Simulation summary

* InAlSe2 (I-42d), at 0.5 GPa: GGA-PBEsol volume 25.8 Å³ per atom
* Mn5Co6Ga (Cmmm, no. 65): GGA-PBEsol bulk modulus 228 GPa
* Ti3Mo2Ru5 (P4/mmm, no. 123): MACE-MPA-0 (machine-learned potential) bulk modulus 253 GPa
* ordered InP0.375Sb0.625 (Cm, no. 8), Cm ordering, 42% unlike pairs: r²SCAN (remark: doubtful: the gap is so narrow that the bands may be crossed or inverted) computed smallest direct gap 0.039 eV
* copper aluminum telluride (Pmn2_1, no. 31): SG4 (remark: doubtful: the gap is so narrow that the bands may be inverted) hole mass (harmonic mean over directions) 0.391 m_e
* tetragonal strontium tin oxide: GGA-PBEsol formation energy -2.32 eV per atom
* NaAgGa2Te4 (I-42m, no. 121): HSE lattice constant a 6.078 Å, lattice constant c 14.03 Å, density 5.003 g/cm³, mean distance to the nearest neighbour 2.716 Å
* WCo7 (Fm-3m, no. 225), (001) plane strained biaxially by +2%: r²SCAN net magnetic moment 1.13 μB per atom
* RaHg2P2 (P-3m1, no. 164): PET-MAD-S 1.6 (machine-learned potential) (remark: without LO-TO splitting) highest zone-center phonon frequency 234 cm⁻¹
* RuAgF6 (P-31c), at 5 GPa: B1WC computed band gap 1.95 eV
* Sc4Ag2CuAl (R-3m, no. 166): GGA-PBEsol (remark: without LO-TO splitting) highest zone-center phonon frequency 283 cm⁻¹
* PbAl2HfO6 (Amm2, no. 38): r²SCAN volume 11.2 Å³ per atom
* LiMn3Zn2O8 (C2/c): PBE+U computed gap between filled and empty bands at the mesh's k-points, which can be wider than the band gap (0 if under 0.1 eV) 0.39 eV
* Cd2BiSbO6 (R-3, no. 148): MS2 computed band gap 2.36 eV
* InSbSe3 (Cmc21): MGGAC computed band gap 0.89 eV [measured: InSbSe3 (α, orthorhombic): band gap 1.1 eV]
* Mn3Fe2Co2 (R3m, no. 160), (0001) plane strained biaxially by -0.5%: HSE density of states within about 0.2 eV of the Fermi level 0.819 states/eV per atom, energy relative to the unstrained cell 1.170 meV/atom, mean in-plane stress, positive in tension -3.947 GPa